## monoclinic zirconium(IV) oxide (P21/c), aluminum–hafnium complex (Al(Zr)–Hf(Zr)), charge 0, spin 1/2, about C1 symmetry, nucleus: Zr with 7 O at 2.03 to 2.33 Å, 2.33 Å from the atom with the most spin
r2SCAN on HSE06 geometries results
remark: a lower, rearranged state exists; the isotropic part lacks core polarization; in a test radical the isotropic part was over 25% off the all-electron value
⁹¹Zr anisotropic hyperfine coupling constant b (A∥ = a + 2b): 0.66 MHz

## ordered Hf0.5Zr0.5O2 (Pc), aluminum–lanthanum complex (Al(Zr)–La(Zr)), polar orthorhombic phase, Hf and Zr in alternate (001) planes, charge -1, spin 1/2, about C1 symmetry, nucleus: Zr with 7 O at 2.06 to 2.22 Å, 2.15 Å from the atom with the most spin
r2SCAN on HSE06 geometries results
remark: this charge is never the stable one; the isotropic part lacks core polarization; in a test radical the isotropic part was over 25% off the all-electron value
⁹¹Zr anisotropic hyperfine coupling constant b (A∥ = a + 2b): 0.20 MHz